Simulation summary

## MgNiFe4O8 (R3m, no. 160)
r²SCAN+U results
volumetric mass density: 4.84 g/cm^3
energy relative to the most stable decomposition products: 32 meV atom⁻¹

## AuIrTeBr2 (P21/m)
r²SCAN+rVV10 results
volumetric mass density: 8.07 g/cm^3
atomisation energy per atom: 3.63 eV per atom

## Fe6Ge2B (P-62m, no. 189)
r²SCAN results
volumetric mass density: 7.97 g/cm^3
energy relative to the most stable decomposition products: 22 meV atom⁻¹
atomisation energy per atom: 4.76 eV per atom
Fermi-level density of states: 0.51 per eV per atom

## Ca2MnCuSi2 (Pccm)
r²SCAN results
atomic volume: 20.0 Å³ per atom

## Cs3V2Br9 (P63/mmc, no. 194)
r²SCAN+U+rVV10 results
volumetric mass density: 4.44 g/cm^3
energy relative to the most stable decomposition products: -45 meV atom⁻¹

## ordered Ge0.5Si0.5O2 (I-4, no. 82)
an optimally tuned hybrid (PBE-based) results
tuned short-range exact-exchange admixture: 35.6 %
Wannier spread Ω of the orbital used for tuning: 1.35 Å²

## EuH2S2 (P-3m1, no. 164)
r²SCAN+rVV10 results
volumetric mass density: 3.55 g/cm^3
energy relative to the most stable decomposition products: 95 meV atom⁻¹
atomisation energy per atom: 3.67 eV per atom

## Li2CuSb (F-43m)
r²SCAN results
volumetric mass density: 5.30 g/cm^3
energy relative to the most stable decomposition products: 33 meV atom⁻¹
atomisation energy per atom: 2.87 eV per atom

## Ag3Co2F7 (Imm2, no. 44)
r²SCAN+U results
calculated lowest direct bandgap: 1.50 eV

## NaLaTiO4 (P4/nmm, no. 129)
r²SCAN results
calculated lowest direct bandgap: 3.13 eV

## BaMn2Bi2 (I4/mmm, no. 139)
r²SCAN results
energy released on N2 uptake: 2.62 eV per molecule
gravimetric N2 uptake in the first step: 1.4 %

## Tl2MnSnSe4 (I-42m, no. 121)
r²SCAN+rVV10 results
enthalpy of formation: -0.60 eV per atom